Simulation summary

- KLiInCl3 (P21/m): r²SCAN+rVV10 mean Bader charge (K) 0.85 e, mean Bader charge (Li) 0.90 e, mean Bader charge (In) 0.75 e, mean Bader charge (Cl) -0.83 e
- trigonal FrRbSO<sub>4</sub> (P3m1): r2SCAN calculated band gap 5.38 eV
- Rb3TbAc2Se6 (C2/m): r²SCAN+rVV10 formation energy -2.06 eV/atom
- hexagonal NdCuSi (P6<sub>3</sub>/mmc): r2SCAN permittivity at 633 nm (ε1) -1.9, permittivity at 633 nm (ε2) 9.3
- melilite-type Pr<sub>2</sub>Be<sub>2</sub>SiO<sub>7</sub>: r²SCAN shifted to the HSE06 gap refractive index at long wavelengths 1.83, electronic permittivity 3.33, refractive index at 589 nm 1.85, birefringence at long wavelengths 0.027, birefringence at 589 nm 0.029, Abbe number 58
- rhombohedral Ag<sub>4</sub>Te<sub>3</sub>S<sub>8</sub> (R-3m): HSE06 calculated band gap 0.00 eV
- orthorhombic SrPd<sub>3</sub>Al<sub>5</sub> (Cmcm): r2SCAN wavelength (dip in reflectance) 460 nm, reflectance (dip in reflectance) 40 %
- monoclinic C<sub>13</sub>H<sub>14</sub>O<sub>5</sub> (P2<sub>1</sub>): r²SCAN+rVV10 gap slope with pressure -104 meV/GPa, calculated gap slope with log volume 1.46 eV, calculated least direct gap slope with log volume 1.15 eV, hydrostatic bulk modulus 14.0 GPa